DFT results

At the optB88-vdW//rev-vdW-DF2 level, the decomposition of surface-bound SiH3F to surface-bound SiH2F and hydrogen adatom on Ru(0001) (remark: the same calculation in rev-vdW-DF2 missed its lab check; it probably has a faster way to split; no saddle, as the path falls straight to the products; a reactant or product has no intact minimum; further bonds break past the saddle) shows a maximum energy along the proposed reaction path, relative to the gas-phase reactant of -2.78 eV.

At the r2SCAN+rVV10//rev-vdW-DF2 level, the dissociation of adsorbed BH3 into adsorbed BH2 and H on F-precovered Ir(111) (7.8 F atoms per nm²) (1.03 nm² cell) (remark: the same calculation in rev-vdW-DF2 missed its lab check on clean surfaces' barriers; any barrier to entering the layer is left out; no saddle was found on the path) shows a maximum energy along the proposed reaction path, relative to the gas-phase reactant of -3.04 eV.

At the rev-vdW-DF2 level, the reaction Al(CH3CH(CH2)CH3)3* → Al(CH3CH(CH2)CH3)2* + CH3CH(CH2)CH3* on Al/Ni-terminated NiAl(110) precovered with 21.9 Ni per nm² (1.64 nm² cell) (remark: this method missed its lab check on clean surfaces' barriers; the program warned about an electronic state; no saddle, as the path falls straight to the products; a reactant or product has no intact minimum) shows a maximum energy along the proposed reaction path, relative to the gas-phase reactant of -2.77 eV.

At the r2SCAN+rVV10//rev-vdW-DF2 level, the decomposition of surface-bound SiBr4 to surface-bound SiBr3 and bromine adatom on Mo(110) (remark: the same calculation in rev-vdW-DF2 missed its lab check; it probably has a faster way to split; no saddle, as the path falls straight to the products; a reactant or product has no intact minimum; further bonds break past the saddle) shows a maximum energy along the proposed reaction path, relative to the gas-phase reactant of -4.34 eV.

At the optB88-vdW//rev-vdW-DF2 level, HCl* → Cl* + H* on N/Ti-terminated TiN(100) (remark: the same calculation in rev-vdW-DF2 missed its lab check; no saddle, as the path falls straight to the products; a reactant or product has no intact minimum) shows a maximum energy along the proposed reaction path, relative to the gas-phase reactant of -0.32 eV.

According to optB88-vdW//rev-vdW-DF2, the reaction Zn(C2H5)Cl* → Zn(C2H5)* + Cl* on Rh(111) (remark: the same calculation in rev-vdW-DF2 missed its lab check; no saddle, as the path falls straight to the products; a reactant or product has no intact minimum) has a maximum energy along the proposed reaction path, relative to the gas-phase reactant of -1.78 eV.

At the rev-vdW-DF2 level, the reaction Mo(CO)6* → Mo(CO)5* + CO* on Si-terminated tetragonal MoSi2(112) precovered with 15.7 Si per nm² (1.65 nm² cell) (remark: this method missed its lab check on clean surfaces' barriers; the barrier may be far too high, as the path may not begin at the reactant's lowest pose; the surface itself rearranges; the layer rearranges into a lower form than its reference; the search may have missed a lower arrangement of the layer; the layer is metastable; the barrier may be far too high, as the top wasn't joined to the reactant; no saddle, as the path falls straight to the products) shows a maximum energy along the proposed reaction path, relative to the gas-phase reactant of -0.47 eV.

According to RPBE//rev-vdW-DF2, SiI4* → SiI3* + I* on the Si/Ti-terminated C54-TiSi2(131) surface (lattice parameters a < b < c) (remark: it probably has a faster way to split; no saddle, as the path falls straight to the products; a reactant or product has no intact minimum) has a maximum energy along the proposed reaction path, relative to the gas-phase reactant of -1.23 eV.